{"formula": "chalcopyrite zinc silicon diphosphide", "case": "temperature: 300, mass of: Zn, mass: 112.4", "xc": "Boltzmann equation in r²SCAN+rVV10, with Zn's mass set to 112.4", "relative coherence contribution to the lattice thermal conductivity at 300 K (BTE, r2SCAN, one element's mass changed) [%]": 0.47, "four-phonon scattering fraction for heat-carrying modes at 300 K from the Boltzmann transport equation with r2SCAN and an altered atomic mass for one element [%]": 7.4, "phonon mean free path at 50% cumulative lattice thermal conductivity at 300 K (BTE, r2SCAN, one element's mass changed) [nm]": 770.6, "BTE-calculated LTC along the a axis at 300 K using r2SCAN with one element assigned a different mass [W/(m K)]": 24.83, "phonon thermal conductivity along the b axis at T = 300 K from r²SCAN Boltzmann transport calculations with the mass of one atomic species modified [W/(m K)]": 24.83, "κL along c at 300 K (r2SCAN BTE, mass of one atomic species changed) [W/(m K)]": 24.49}